When Cd2Mg2STe3 (space group Cm) is calculated with BEEF-vdW, the theoretical E_gap is 1.21 eV. We ran HSE06 on the (11-20) surface plane of MgPbSe2 (space group R3m) (8.0 Å thick film) and found that its theoretical E_gap is 2.35 eV. When the (110) surface plane of MnFe2PtNi2 (space group P4mm) (3.7 Å thick film) is calculated with HISS (remark: not the ground state), the theoretical E_gap is 0.00 eV. We ran HSE06 on Sr3ZnTa2O9 (strontium zinc tantalate) (space group P-3m1) and found that its theoretical E_gap is 4.97 eV. When the (110) surface of TiRhCoSn (space group F-43m) (6.5 Å film) is calculated with r²SCAN (remark: not the ground state), the theoretical E_gap is 0.00 eV. When the (11-20) surface of Ag5Al3 (space group R3m) (4.4 Å film) is calculated with HISS, the theoretical E_gap is 0.00 eV. We ran r²SCAN on MgCd4S3Se2 (space group R3m) and found that its theoretical E_gap is 1.28 eV. When the (11-20) surface of ZrTiB4 (space group P6/mmm) (4.6 Å film) is calculated with GAM, the theoretical E_gap is 0.00 eV.